Computed values

At the r2SCAN+rVV10 level, interstitial hydrogen in LiB32P32 [P-43m] shows an Eb of one added H atom of -1.61 eV, an excess volume of the cell with one added H atom over the pristine cell of 7.5 Å^3 and a ΔM_tot of the cell on adding one H atom of 0.00 μ_B. According to r2SCAN, the (11-1) wolframite-type scandium tantalate surface [P2/c] (on: cation) has a H2O adsorption energy (ΔE_ads) at a cationic metal or metalloid center of -1.49 eV, a NH3 adsorption energy (ΔE_ads) at a cationic metal or metalloid center of -1.35 eV and an E_ads(H2O) − E_ads(NH3) on a metal or metalloid ion of -0.14 eV. According to r2SCAN+rVV10, PbTe23S11O80(SO4) [P1] has a formation energy from the elements of -1.3 eV/atom. According to r2SCAN, the (0001) ScTaFe4 surface [P-6m2] has a γ_surf of 2.3 J m-2. According to r2SCAN, SrB2O4 (strontium metaborate) [Pbcn] has an area-weighted mean surface energy from the Wulff construction of 0.59 J m-2, a Wulff area fraction of the main facet family of 43 %, a flatness of the minimum-surface-energy crystal shape of 1.76, a Wulff shape elongation of 1.25, a Wadell sphericity of the Wulff polyhedron of 0.81 and an E_form (5 nm NP) of -2.849 eV/atom. According to r2SCAN+rVV10, the (213) Mg2RhCuSb2 surface [I-42d] has a γ_surf of 1.3 J m-2. At the HSE06 level, K3AgMg4(AsO4)2(PO4)2·4H2O [P1] shows a theoretical band-gap energy of 4.8 eV. At the r2SCAN+rVV10 level, Ag16Cd7RuSi8Te8Se24 [Cm] shows a magnetization M of 0.0 μ_B/atom. According to r2SCAN+rVV10, the (001) PdRuSbTe3 surface [P21] has a γ_surf of 0.6 J m-2. At the RPBE level, the (001) surface of YRhAsO [P4/nmm] shows an E_ads(H) from RPBE of -0.58 eV. According to r2SCAN, NbMn2Co4Sb4 [P4/mmm] has an area-weighted mean surface energy from the Wulff construction of 0.65 J m-2, a Wulff area fraction of the main facet family of 60 %, a flatness of the minimum-surface-energy crystal shape of 1, a Wulff shape elongation of 1.68, a Wadell sphericity of the Wulff polyhedron of 0.86 and an E_form (5 nm NP) of 0.087 eV/atom. At the r2SCAN level, Rb2NaGdH6 [Fm-3m] shows a bulk elastic modulus of 19 GPa. According to r2SCAN, BiRh2Te3 [Pc] has a magnetization M of 0.0 μ_B/atom. According to r2SCAN, wurtzite GeSi [P63mc] has a formation energy from the elements of 0.0 eV/atom. At the r2SCAN level, CsCl-type ScCu shows a density of 5.32 g/cm3, an E_compound − E_competing phases of -36 meV atom⁻¹, an atomisation energy per atom of 4.23 eV/atom and a density of states at the Fermi level of 0.62 per eV per atom. At the r2SCAN level, the (21-31) Mg2PtCu3 surface [R-3m] shows a work function Φ of 3.9 eV.